{"formula": "In2Ga4As5Sb", "sg": "No. 6", "case": "neutral As vacancy (site 4 of 5), 48-site supercell, all Δμ = 0 relative to the elemental phases", "xc": "DFT-PBEsol", "remark": "doubtful", "defect formation enthalpy ΔHf [eV]": 2.4}